{"formula": "ThGeO4", "sg": "I41/a", "case": "(001) surface, 8.6 Å film", "xc": "r2SCAN", "computed E_gap [eV]": 4.52}
{"formula": "Si3As4", "sg": "P-43m", "xc": "PBEsol", "computed E_gap [eV]": 0.36}
{"formula": "Si3GeO8", "sg": "P3m1", "xc": "r2SCAN+D3(BJ)", "computed E_gap [eV]": 5.54}
{"formula": "AlIn2LiP4Sr", "sg": "P-42m", "xc": "HSE06@PBE", "computed E_gap [eV]": 1.33}
{"formula": "monoclinic HfO2", "sg": "P2_1/c", "case": "(0 1 0) surface plane, 7.7 Å thick", "xc": "PBEsol", "computed E_gap [eV]": 1.96, "experiment": "bulk HfO2 (monoclinic, P21/c): band gap = 5.8 eV"}
{"formula": "L10 MnGa", "sg": "P4/mmm", "case": "(101) surface, 8.7 Å film", "xc": "PBEsol", "computed E_gap [eV]": 0.00}
{"formula": "ordered Hf0.25Zr0.5Ti0.25O2", "sg": "P-42m", "xc": "GW (G0W0 from PBE)", "computed E_gap [eV]": 5.20}
{"formula": "phenacite-type Ge3N4", "xc": "HSE06@PBE", "computed E_gap [eV]": 3.26}
{"formula": "theta-Al2O3", "sg": "C2/m", "case": "(100) surface, 11.6 Å film", "xc": "HSE06@PBE", "computed E_gap [eV]": 6.09, "experiment": "bulk Al2O3 (θ, C2/m): band gap = 7.4 eV"}
{"formula": "double perovskite O6Sr2WZn", "sg": "P2_1/c", "xc": "PBEsol", "computed E_gap [eV]": 3.04}
{"formula": "S4SnTi", "case": "2D slab", "xc": "PBE", "remark": "doubtful: the gap is so narrow that the bands may be crossed or inverted", "computed E_gap [eV]": 0.07}
{"formula": "TaNbP2O10", "sg": "P4mm", "xc": "LAK", "computed E_gap [eV]": 3.72}
{"formula": "PbSe2Sn", "case": "2D slab", "xc": "HSEsol", "computed E_gap [eV]": 1.39}
{"formula": "CrF3", "sg": "R-3c", "xc": "HSE06", "computed E_gap [eV]": 4.61}
{"formula": "GeIPYb", "sg": "R3m", "case": "2D slab, thickness of 2 layers", "xc": "rev-vdW-DF2", "remark": "4f levels left out", "computed E_gap [eV]": 0.00}
{"formula": "FeNi3Pd3V", "sg": "P-4m2", "xc": "WC", "computed E_gap [eV]": 0.00}